Simulation summary

aqueous cleavage of the Si-Si bond of SiH-Si at a corner of a ten-atom silicon cage capped with H, as on a (111) face (a cluster model of silicon), by HF2⁻ with NH4⁺, 3 further explicit waters, etchant at 1 mol/L, its parts already together, an alternative to the lowest path found, direct path with no adduct; PBE0-D3(BJ)/SMD//B3LYP-D4 (remark: this method missed its lab check); Gibbs energy barrier at 25 °C (largest rise from the reactants or any minimum reached first): 128.1 kJ/mol
the aqueous oxidation of the Si-Si bond of SiH(NH2)2-SiH3 (a cluster model of silicon-rich nitride) by peracetic acid, 3 further explicit waters, etchant at 1 mol/L, multistep oxidation; r²SCAN-D4/SMD//B3LYP-D4 (remark: this method missed its lab check); Gibbs energy barrier at 25 °C (largest rise from the reactants or any minimum reached first): 26.0 kJ/mol; log10 of the Eyring rate per bond in s⁻¹ (25 °C, 1 mol/L of etchant): 8.2
aqueous GaCl2(H2O)-NHGa(OH)2(H2O) + HF + H3O⁺ reaction (Ga–N cleavage, GaN cluster model), 3 further explicit waters, etchant at 1 mol/L, its parts already together, a path on which the metal first binds the new group; r²SCAN-D4/SMD//B3LYP-D4 (remark: this method missed its lab check; the metal has fewer neighbors than in many solids, so may react far more easily than its film; the metal may hold too few waters; ωB97M-V's barriers on metals are below measured ones; forms with a further bridge, which can be much lower, were left out); Gibbs energy barrier at 25 °C (largest rise from the reactants or any minimum reached first): 64.4 kJ/mol; log10 of the Eyring rate per bond in s⁻¹ (25 °C, 1 mol/L of preassociated etchant): 1.5
water attack on cluster-modeled SiGe (SiF3-Ge(GeH3)3) with Si-Ge bond rupture in aqueous solution, 3 further explicit waters, in pure water, associative path; PBE0-D3(BJ)/SMD//B3LYP-D4 (remark: this method missed its lab check; ωB97M-V's barriers for Ge and SiGe are far above those from measured etch rates); Gibbs energy barrier at 25 °C (largest rise from the reactants or any minimum reached first): 70.5 kJ/mol; log10 of the Eyring rate per bond in s⁻¹ (25 °C, in pure water): 0.4
the aqueous cleavage of the Si-N bond of Si(NH2)2(OH)-NHSiH3 (a cluster model of silicon nitride) by H3PO4, no further explicit waters, etchant at 1 mol/L, associative path; r²SCAN-D4/SMD//B3LYP-D4 (remark: this method missed its lab check; probably overstates the barrier, as another protonated group would leave first; ωB97M-V's Si-N barriers are far below those from measured etch rates); Gibbs energy barrier at 25 °C (largest rise from the reactants or any minimum reached first): 43.3 kJ/mol; log10 of the Eyring rate per bond in s⁻¹ (25 °C, 1 mol/L of etchant): 5.2
Si(OH)3-Si(SiH3)2GeH3 SiGe cluster model with its Si-Si bond oxidized by peroxyacetic acid in aqueous solution, 3 further explicit waters, etchant at 1 mol/L, multistep oxidation; PBE0-D3(BJ)/SMD//B3LYP-D4 (remark: this method missed its lab check); Gibbs energy barrier at 25 °C (largest rise from the reactants or any minimum reached first): 68.7 kJ/mol; log10 of the Eyring rate per bond in s⁻¹ (25 °C, 1 mol/L of etchant): 0.7
aqueous Sc-N scission with HF as the etching species (Sc(OH)F(H2O)-NHSc(OH)2(H2O) cluster for ScN), 3 further explicit waters, etchant at 1 mol/L, a path on which the metal first binds the new group; r²SCAN-D4/SMD//B3LYP-D4 (remark: this method missed its lab check; the metal has fewer neighbors than in many solids, so may react far more easily than its film; the metal may hold too few waters; ωB97M-V's barriers on metals are below measured ones; forms with a further bridge, which can be much lower, were left out); Gibbs energy barrier at 25 °C (largest rise from the reactants or any minimum reached first): 39.1 kJ/mol; log10 of the Eyring rate per bond in s⁻¹ (25 °C, 1 mol/L of etchant): 5.9
TiF3-NH2 + H3PO4 reaction in water (Ti–N cleavage, cluster model of an oxidized Ti nitride surface), 3 further explicit waters, etchant at 1 mol/L, a path on which the metal first binds the new group; ωB97M-V/C-PCM//B3LYP-D4 (remark: this method missed its lab check; the metal has fewer neighbors than in many solids, so may react far more easily than its film; the metal may hold too few waters; ωB97M-V's barriers on metals are below measured ones); Gibbs energy barrier at 25 °C (largest rise from the reactants or any minimum reached first): 46.4 kJ/mol; log10 of the Eyring rate per bond in s⁻¹ (25 °C, 1 mol/L of etchant): 4.7
cleavage of the Sb–O linkage in the Sb(OH)2-OSb(OH)2 cluster (native-oxide model for Sb-containing III-V compounds) by H3PO4 in aqueous solution, 3 further explicit waters, etchant at 1 mol/L, an alternative to the lowest path found, associative path; ωB97M-V/C-PCM//B3LYP-D4 (remark: this method missed its lab check; rough, as a constrained structure stands in for a saddle); Gibbs energy barrier at 25 °C (largest rise from the reactants or any minimum reached first): 69.0 kJ/mol
aqueous Ta-O scission with H3PO4 as the etching species (TaO(OH)2-OTaO(OH)2 cluster for Ta2O5), no further explicit waters, etchant at 1 mol/L, an alternative to the lowest path found, a path on which the metal first binds the new group; ωB97M-V/SMD//B3LYP-D4 (remark: this method missed its lab check; the metal has fewer neighbors than in many solids, so may react far more easily than its film; the metal may hold too few waters; ωB97M-V's barriers on metals are below measured ones; forms with a further bridge, which can be much lower, were left out); Gibbs energy barrier at 25 °C (largest rise from the reactants or any minimum reached first): 77.5 kJ/mol
the aqueous cleavage of the Si-O bond of Si(NH2)(OH)2-OSiH3 (a cluster model of silicon oxynitride) by H2PO4⁻, 3 further explicit waters, etchant at 1 mol/L, associative path; r²SCAN-D4/SMD//B3LYP-D4 (remark: this method missed its lab check; probably overstates the barrier, as another protonated group would leave first); Gibbs energy barrier at 25 °C (largest rise from the reactants or any minimum reached first): 69.9 kJ/mol; log10 of the Eyring rate per bond in s⁻¹ (25 °C, 1 mol/L of etchant): 0.5
the aqueous cleavage of the Hf-O bond of Hf(OH)3-OY(OH)2(H2O) (a cluster model of doped or mixed HfO2) by F⁻, 3 further explicit waters, etchant at 1 mol/L, a path on which the metal first binds the new group; ωB97M-V/SMD//B3LYP-D4 (remark: this method missed its lab check; the metal has fewer neighbors than in many solids, so may react far more easily than its film; the metal may hold too few waters; ωB97M-V's barriers on metals are below measured ones; forms with a further bridge, which can be much lower, were left out); Gibbs energy barrier at 25 °C (largest rise from the reactants or any minimum reached first): 52.8 kJ/mol; log10 of the Eyring rate per bond in s⁻¹ (25 °C, 1 mol/L of etchant): 3.5
reaction in which ClO⁻ in water oxidizes the silicon–silicon bond of the Si model cluster Si(SiH3)2F-SiH3, 3 further explicit waters, etchant at 1 mol/L, multistep oxidation; DLPNO-CCSD(T)/CBS//B3LYP-D4 plus ωB97M-V/SMD solvation (remark: this method missed its lab check; rough, as its top isn't a saddle; only the oxidant's O transfer was searched, and its Cl transfer may be much faster); Gibbs energy barrier at 25 °C (largest rise from the reactants or any minimum reached first): 42.4 kJ/mol; log10 of the Eyring rate per bond in s⁻¹ (25 °C, 1 mol/L of etchant): 5.4
aqueous wet-etch step in which water breaks the Si-Cl bond of the post-halogen-etch silicon model cluster Si(SiH3)3-Cl, no further explicit waters, etchant at 1 mol/L, direct path with no adduct; DLPNO-CCSD(T)/CBS//B3LYP-D4 plus ωB97M-V/SMD solvation (remark: this method missed its lab check); Gibbs energy barrier at 25 °C (largest rise from the reactants or any minimum reached first): 114.4 kJ/mol; log10 of the Eyring rate per bond in s⁻¹ (25 °C, in pure water): -7.2
the aqueous cleavage of the Si-H bond of SiH(GeH3)2-H (a cluster model of SiGe) by water (helped by NH3), 3 further explicit waters, etchant at 1 mol/L, associative path; ωB97M-V/SMD//B3LYP-D4 (remark: this method missed its lab check; rough, as its top isn't a saddle); Gibbs energy barrier at 25 °C (largest rise from the reactants or any minimum reached first): 102.8 kJ/mol; log10 of the Eyring rate per bond in s⁻¹ (25 °C, 1 mol/L of etchant): -5.2; log10 of the second-order Eyring rate constant per bond in L mol⁻¹ s⁻¹ (25 °C, dilute limit): -5.2
the aqueous cleavage of the Si-N bond of Si(OH)3-NHSi(NH2)3 (a cluster model of silicon nitride) by F⁻, 3 further explicit waters, etchant at 1 mol/L, associative path; r²SCAN-D4/SMD//B3LYP-D4 (remark: this method missed its lab check; ωB97M-V's Si-N barriers are far below those from measured etch rates); Gibbs energy barrier at 25 °C (largest rise from the reactants or any minimum reached first): 59.9 kJ/mol; log10 of the Eyring rate per bond in s⁻¹ (25 °C, 1 mol/L of etchant): 2.3